Computed values

W4S5Se3 [Pm], Pm order with 54% unlike pairs
functional: optB88-vdW
remark: doubtful: it includes the strain energy of another functional's geometry
configurational energy relative to the ordered Pm structure containing 25% unlike pairs: -4.210 meV/atom